Simulation summary

crystal, space group, system, method, remark, result, expt.
Al3PAs2, P3m1, -, GGA-PBE, -, cell length a 3.999 Å; cell parameter along the c axis 19.59 Å; density 3.204 g/cm3; average nearest-neighbour interatomic distance 2.431 Å; d_min(P–first shell) 2.387 Å; maximum first-shell P–neighbour separation r_max 2.426 Å, -
Sn4Ge5C, R3m, -, GGA-PBE, doubtful: it includes the strain energy of another functional's geometry, enthalpy of formation 0.42 eV per atom, -
ordered Sn0.0625Ge0.0625Si0.875, P-4m2, -, GGA-PBE, -, hole eff. mass (directional harmonic avg.) 0.210 m_0, -
K2CaH2I2, P4/mmm, -, SevenNet-0+D3(BJ) (machine-learned potential), -, cell volume per atom 31.4 Å^3/atom, -
rocksalt titanium mononitride, Fm-3m, +3% strain applied along the [001] axis, GGA-PBEsol, without LO-TO splitting, ω_max(Γ) 546 cm⁻¹, -
wurtzite indium(III) antimonide, -, -1.5% biaxial strain parallel to (0001), PET-OMAD-S+D3(BJ) (machine-learned potential), -, "E_strain 4.018 meV/atom; average in-plane normal stress (+ tensile, − compressive) -1.360 GPa", -
10H-silicon carbide, P3m1, +1% strain applied along the [1-100] axis, GFN1-xTB (tight binding), -, effective mass of electrons 0.61 m_0, "unstrained SiC (α, P63mc): electron mass 0.6 m_e (averaged effective mass)"
VIn3O6, R3, -, r2SCAN+rVV10, -, magnetic moment per atom 0.20 Bohr magnetons per atom, -